Calculated properties

MnP-type palladium monogermanide(001) slab [Pnma], 9.5 Å thin film by LDA → density of states within about 0.2 eV of the Fermi level 0.518 states/eV per atom
orthorhombic PdSi (palladium monosilicide) [Pmmn], (001) face, 20.0 Å thin film by vdW-DF → density of states within about 0.2 eV of the Fermi level 0.205 states/eV per atom
monoclinic TiHf2Se3Te3 [Cm], freestanding sheet, thickness of 2 layers by PBE+D3(BJ) → density of states within about 0.2 eV of the Fermi level 0.258 states/eV per atom
Mn2CuAl [Pmmm], (110) surface, 8.6 Å film by PBEsol → density of states within about 0.2 eV of the Fermi level 0.787 states/eV per atom, spin polarisation near the Fermi level -38.84 %, largest spin moment on one atom 3.162 μB
trigonal HfSeTe [P-3m1] by PBE+D3(BJ) → density of states within about 0.2 eV of the Fermi level 0.210 states/eV per atom
B1 cadmium(II) oxide(001) slab, 9.4 Å thin film by LDA → density of states within about 0.2 eV of the Fermi level 0.174 states/eV per atom
PtTe [R-3m] by AM05 → density of states within about 0.2 eV of the Fermi level 0.474 states/eV per atom, mean Fermi velocity 7.661 10⁵ m/s
Ni (nickel), (110)-oriented slab, roughly 9 Å in thickness, outermost Ni sites occupied by Co by PBE → density of states within about 0.2 eV of the Fermi level 1.463 states/eV per atom, spin polarisation near the Fermi level -77.67 %, largest spin moment on one atom 1.914 μB
O'3-sodium nickelate(100) slab, 7.5 Å thin film by PBEsol → density of states within about 0.2 eV of the Fermi level 0.344 states/eV per atom, spin polarisation near the Fermi level -75.07 %, largest spin moment on one atom 0.636 μB
rhombohedral AlTiC2(10-10) slab [R-3m], 4.4 Å thin film by LDA → density of states within about 0.2 eV of the Fermi level 0.485 states/eV per atom
WMoGe2Si2 [P4mm], (110) surface, 9.3 Å film by PBEsol (remark: doubtful) → density of states within about 0.2 eV of the Fermi level 0.562 states/eV per atom
rhombohedral CoRh [R-3m] by PBE → density of states within about 0.2 eV of the Fermi level 1.476 states/eV per atom, mean Fermi velocity 3.454 10⁵ m/s, spin polarisation near the Fermi level -31.55 %, largest spin moment on one atom 1.906 μB
orthorhombic SnPdAuAg(100) slab [Pmn21], 9.4 Å thin film by AM05 → density of states within about 0.2 eV of the Fermi level 0.404 states/eV per atom
monoclinic SnNbS4 [C2/m], freestanding sheet, thickness of 2 layers by PBE+D3(BJ) → density of states within about 0.2 eV of the Fermi level 0.439 states/eV per atom
PdSe2 [Pa-3], (001) surface, 9.4 Å film by PBE → density of states within about 0.2 eV of the Fermi level 0.416 states/eV per atom
trigonal Ga3Ni2(0001) slab [P-3m1], 14.8 Å thin film by PBEsol → density of states within about 0.2 eV of the Fermi level 0.279 states/eV per atom